crystal & space group & system & method & remark & result \\
\hline
baddeleyite-type HfO$_{2}$ & - & defect pair of a substitutional Sr impurity at the Hf site and a substitutional N impurity at the O site, charge +3, on the O site with 3 Hf at 2.04 to 2.14 Å, atom: O with 1 N at 1.27 Å, 2 Hf at 2.24 to 2.63 Å and 1 Sr at 2.40 Å, 1.3 Å from the defect & HSE06 ΔSCF on r²SCAN geometries & such values missed their lab check & O 1s binding energy shift with respect to the corresponding site in the pristine bulk 5.03 eV; ΔE$_{B}$(O 1s) relative to the perfect-crystal O site average 4.77 eV \\
cubic Rh & Fm$\bar{3}$m, cubic & brittle cleavage along a (111) sheet of Co solutes occupying Rh lattice sites, cobalt sheet concentration 4.0/nm², equivalent to 1 in every 4 primitive planar cells, neutral supercell, split at an interlayer distance of 2.19 Å & PBEsol on rescaled r²SCAN geometries & not checked against measurements & relaxed W$_{sep}$ (total for the two surfaces) 4.90 J/m2 \\
glassy Y$_{2}$O$_{3}$ & - & one H2 molecule, at one cell's bottleneck, in a ring of 4 Y and 4 O atoms, centred 1.95 Å from the nearest atom of the undisturbed glass, closest contact H to O 1.77 Å, at the transition state & r²SCAN+rVV10 & a learned potential made the glass; for the intact gas, which may also react with the glass & largest harmonic wavenumber of the guest species with the host immobilized 3990 cm^-1; 2nd highest harmonic frequency of the guest (host atoms fixed) 1120 cm^-1; 3rd largest harmonic wavenumber of the guest species with the host immobilized 810 cm^-1; ω$_{harm}$ of the guest (4th highest mode, fixed host) 520 cm^-1; ω$_{harm}$ of the guest (5th highest mode, fixed host) 500 cm^-1 \\
cubic PtAl$_{2}$ & Fm$\bar{3}$m, cubic & substitutional Nb impurity at the Al site, rich limits from the elemental reference phases or the onset of spontaneous vacancy formation, neglecting secondary compound phases & RPBE on r²SCAN geometries & not checked against measurements & Nb impurity formation energy in the Pt-rich limit, referenced to bulk Nb 0.08 eV; Nb impurity formation energy in the Al-rich limit, referenced to bulk Nb 1.40 eV \\
hydroxylated (101) face of α-cristobalite SiO$_{2}$ with 4.9 OH nm⁻² present as single silanols & - & band of the antisymmetric N-C stretch of CH3 bonded to N (mixed with the rock of CH3 bonded to N; the lower in wavenumber of 2 such; one mode per cell) at the reacting site after the step O-HfCl3* + Me2NNH2 → O-HfCl2(NHNMe2)* + HCl (earlier: HfCl4 binds at O-H and loses Cl as HCl), slab model with a cell area of 1.6 nm² & r²SCAN+rVV10 & such values missed their lab check in r2SCAN+rVV10; the product may have lower forms & harm. freq. 1014 cm^-1; harmonic vibrational frequency upon H-to-D isotopic substitution 813 cm^-1 \\
CdSe & F-43m & in tension along [110], other stresses relaxed & RPBE & the same calculation in r2SCAN missed its lab check & ideal tensile strength (first maximum of the true stress) 5.58 GPa \\
cubic Mo & Im$\bar{3}$m, cubic & Cl_Mo-N_i pair, supercell of 108 sites, d$_{pair}$ = 3.79 Å, no host neighbors in common, CN(N–Mo) = 6 & PBEsol on rescaled r²SCAN geometries & not checked against measurements; the interaction reaches far, so further shells and periodic images may matter & binding energy (positive for attraction) 0.281 eV \\
β-Si$_{3}$N$_{4}$(0001) surface with 6.0 NH$_{2}$ groups and 6.0 NH groups per nm² & - & etch step (*N)2TiF2 + HCl(g) → (*N)TiClF2 + *NH (HCl breaking the Ti-N back bond; once the site has reacted with 1 HF; Ti in place of the reacting Si atom; the site also has a dative bond to *NH2), lateral cell size: 1.50 nm² & HSE06-D3(BJ)//r²SCAN+rVV10 & - & computed gap between the highest occupied and lowest unoccupied levels of the thin slab before reaction, including surface states 3.66 eV; position of the slab's highest filled level prior to reaction, with the vacuum level set to zero -5.26 eV; vacuum-referenced lowest unoccupied eigenvalue of the slab prior to the step -1.59 eV; computed E$_{g}$ (thin slab with surface states, after the step, any gaseous product desorbed) 3.11 eV; vacuum-aligned highest occupied level of the product slab, free of gaseous products -5.75 eV; E$_{LUMO}$ of the reacted slab (E$_{vac}$ = 0, any gas product removed) -2.64 eV \\
rutile (TiO$_{2}$) & - & substitutional Pt impurity at the Ti site, charge -1, spin 1/2, about D2h symmetry, nucleus: O with 2 Ti at 1.91 to 1.95 Å and 1 Pt at 2.02 Å, 2.02 Å from the atom with the most spin, mean of 4 alike & DD-PBE0 on HSE06 geometries & - & isotropic hyperfine interaction with the oxygen-17 nucleus -12.4 MHz; ¹⁷O dipolar hyperfine coupling T (A∥ = a$_{iso}$ + 2T) -1.02 MHz; ¹⁷O nuclear quadrupole coupling e²Qq/h -6.02 MHz; N↑ − N↓ in the atom's Voronoi cell 0.006 electrons \\
SiO$_{2}$ on pseudomorphic Si$_{0.75}$Ge$_{0.25}$(001) with the in-plane lattice constant of Si & - & Si dangling bond (backed by two Si and one Ge, a centre of the Pb family) near the interface, 0.9 Å into the Si0.75Ge0.25 from interface 1, total charge 0, reaction: Si• + H2S → Si-SH + H & r²SCAN+rVV10 + transition-state theory with a kT/h prefactor & one path at one site in one model; the released atom ends up bonded, not free; not checked against measurements & log10 of the ZPE-corrected forward rate constant in s⁻¹ at 125 °C 8.8; log10 of the ZPE-corrected forward rate constant in s⁻¹ at 400 °C 10.7; zero-point-corrected log10 of the reverse reaction rate in s⁻¹ at 125 °C 2.2; zero-point-corrected log10 of the reverse reaction rate in s⁻¹ at 400 °C 6.8 \\
HfC & Fm-3m & Au migration by the vacancy mechanism, on C's site, paired with a vacancy of C, rich limits set by the pure elements or spontaneous vacancies, ignoring other compounds & PBEsol on r²SCAN geometries & the same calculation in r2SCAN missed its lab check; diffusion in real samples may be far faster & activation energy for diffusion including vacancy formation in the hafnium-rich limit 3.62 eV; activation energy for diffusion including vacancy formation in the carbon-rich limit 4.84 eV \\
aqueous hydrolysis of the silicon model compound Si(SiH$_{3}$)F$_{2}$-SiH$_{3}$ at the Si-Si bond & - & 1 additional explicit water molecule(s), neat water, direct mechanism without adduct & PBE0-D3(BJ)/SMD//B3LYP-D4 & this method missed its lab check; the change with temperature is unreliable & common logarithm of the transition-state theory (TST) rate per bond per second in pure water at 80 °C -4.3; common logarithm of the transition-state theory (TST) rate per bond per second in pure water at 160 °C -2.4 \\
vacuum-separated HfO$_{2}$ (001) slab containing 6 cation layers and constructed from the monoclinic structure (space group P21/c) & - & 2×1, no adsorbates, 2 Dy_Hf + 1 V_O / 53 Å², dopants in the outermost cation layer & r²SCAN+rVV10 & not checked against measurements & mean Δ bond vector, doped vs undoped, in cation layer 1 from the dopant-side face 0.68 Å; mean Δ bond vector, doped vs undoped, in cation layer 2 from the dopant-side face 0.17 Å; mean Δ bond vector, doped vs undoped, in cation layer 3 from the dopant-side face 0.07 Å; mean Δ bond vector, doped vs undoped, in cation layer 4 from the dopant-side face 0.03 Å; mean Δ bond vector, doped vs undoped, in cation layer 5 from the dopant-side face 0.02 Å; mean Δ bond vector, doped vs undoped, in cation layer 6 from the dopant-side face 0.01 Å \\
wurtzite GaN & P6$_{3}$mc, hexagonal & interstitial Ta, total magnetization (μB): 1 for q = +4, 0 for q = +3, metastable minimum for q = +4 & DD-r²SCAN & the same atoms are lower as another defect; an unsure charge correction; such values missed their lab check & vertical emission energy for radiative electron capture at charge state +4 1.94 eV; vertical electron photoionization energy of the defect in charge state +3 3.45 eV; classical (Franck-Condon) emission energy for radiative hole capture at charge +3 0.24 eV; vertical valence-band-to-defect transition energy, initial charge +4 1.75 eV \\
β-phase Ga$_{2}$O$_{3}$(010) surface after hydroxylation, with areal densities of 5.8 nm⁻² for terminal OH and 5.8 nm⁻² for bridging OH & - & reaction OH* + H2O2 → OOH* + H2O (surface group's replacement), 1.37 nm² simulation cell & ωB97M-V//r²SCAN+rVV10 & not checked against measurements & adsorption energy before reaction (negative if bound) -1.00 eV; reaction energy from separated reactants to separated products 0.40 eV; ΔE$_{rxn}$ from the separated reactants to the separated products, at the most favourable site found -0.19 eV; ΔE$_{rxn}$ from the separated reactants to the adsorbed products, prior to desorption -0.82 eV; desorption energy of the gas-phase product 1.22 eV \\
electrode reaction [WF$_{5}$(H$_{2}$O)](aq) + e⁻ → [WF$_{5}$(H$_{2}$O)]⁻(aq) & - & - & ωB97M-V/SMD//B3LYP-D4 with 12 explicit outer waters & the method's mean absolute error on like measurements is 0.19 V; a species often fell apart among outer waters & E⁰ vs. standard hydrogen electrode -0.01 V \\
an antiparallel bilayer of CaI2 in AbC AcB stacking & - & sites lettered from the bottom, anions in capitals & optB86b-vdW & not checked against measurements & change in electrostatic potential from the bottom vacuum to the top vacuum -5.7 mV; interlayer shear mode (SM) frequency for rigid layers 12.5 cm^-1; out-of-plane rigid-layer mode frequency 24.8 cm^-1; mean on-site electrostatic potential of the top layer with respect to that of the bottom layer -6.6 mV \\
Si(110) with adsorbed H covering the rest of the surface & - & those unreacted Si-H bonds that were held in place (7 per cell) around the step AsH3(g) → AsH2* + H* (at two bonded surface atoms (bare Ge and bare Ge)), slab model with a cell area of 1.3 nm² & finite-field PBEsol & not checked against measurements; each bond is taken as a local mode & total IR int. of their str. modes (before step, out-of-plane E-field) 48 km/mol \\
wurtzite AlN & P63mc & Y on Al's site next to a vacancy of Al, charge 0, spin 3/2, about Cs symmetry, nucleus: Al with 4 N at 1.87 to 1.89 Å, 1.87 Å from the atom with the most spin, mean of 2 alike & PBEsol on HSE06 geometries & the isotropic part lacks core polarization & isotropic hyperfine parameter a for ²⁷Al -7.89 MHz; axial part b of the aluminum-27 hyperfine interaction (A∥ = A$_{iso}$ + 2b) 0.34 MHz \\
interstitial oxygen near the interface between HfO$_{2}$ and Si(001) & - & 7.1 Å into the amorphous HfO2 from interface 2, the lower (001) face of Si against HfO2, bonded to 2 Hf + 1 O at charge 0, bonded to 3 Hf at charge -2, Fermi level at the VBM of Si, against O2 molecules & r²SCAN & one site in one model; includes a wider rearrangement of the stack; not converged with the cell's size; its depth differs with its charge; not checked against measurements & formation energy (q = -2) -1.85 eV \\
one Pt interstitial in carbon-doped oxide (SiCOH) with one in four bridges being CH$_{2}$ & - & defect charge +1, E$_{F}$ at mid-gap, mean over cells (lowest-energy site in each) & r²SCAN & not checked against measurements; the glass is a bond-switching model & heat of solution relative to bulk Pt 4.25 eV; solution energy with a gas-phase Pt atom as reference -1.42 eV \\
Ca+W co-substituted Hf$_{0.5}$Zr$_{0.5}$O$_{2}$ with the tetragonal P42/nmc structure (cation-site fractions: 3.12% Ca, 3.12% W) & - & zero stress, one Hf$_{15}$Zr$_{15}$CaWO$_{64}$ special quasirandom structure (SQS) & LDA & not checked against measurements & pseudocubic lattice parameter, shortest axis 5.022 Å; b$_{pc}$ (a$_{pc}$ ≤ b$_{pc}$ ≤ c$_{pc}$) 5.033 Å; largest pseudocubic lattice parameter 5.112 Å \\
amorphous In-Ga-Zn-O (In:Ga:Zn = 10:1:1) & - & O atom (bonded to 4 In; 3.37 Å from the defect) at an O vacancy (charge 0; the missing O was bonded to 4 In; nearest metals In at 1.4 Å, In at 2.1 Å, In at 2.2 Å, In at 2.5 Å and In at 3.8 Å) & r²SCAN & such values missed their lab check; a learned potential made the glass; it may ionize in a larger cell & electric quadrupole coupling constant C_Q of the O-17 nucleus 2.18 MHz; EFG asymmetry parameter η 0.82 \\
H$_{3}$PO$_{4}$ attack on a Sc(OH)$_{2}$(H$_{2}$O)-OSc(OH)$_{2}$(H$_{2}$O) cluster representing Sc$_{2}$O$_{3}$ with Sc–O bond rupture in aqueous medium & - & plus 3 explicit H2O, etchant conc. 1 M, route beginning with attachment of the incoming group to the metal & ωB97M-V/C-PCM//B3LYP-D4 & this method missed its lab check; a structure keeps a stray imaginary mode; includes the metal's uptake of water; the metal may hold too few waters; forms with a further bridge, which can be much lower, were left out & G$_{rel}$ of the reactant complex (RC) at 25 °C, with the infinitely separated reactants set to zero -132.7 kJ/mol \\